Simulation summary

Calculations on KAgCO3 [Ibca] with HSE06 yield a theoretical smallest direct gap of 3.81 eV and a theoretical Eg^SOC of 3.79 eV.